Computed values

We ran DFT (PBEsol) on the Pt3Zn2(110) surface (#123) (film 4.0 angstroms in thickness) and found that its work function is 5.26 eV. When the AlBAs2(100) surface (#115) (film 5.5 angstroms in thickness) is calculated with DFT (PBEsol), the work function is 5.15 eV. When the Mg3Rh2Zn4(100) surface (#12) (film 12.5 angstroms in thickness) is calculated with r2SCAN+SOC, the work function is 3.80 eV. When the Sc2Si3(100) surface (#43) (film 9.0 angstroms in thickness) is calculated with N12-SX, the work function is 3.43 eV.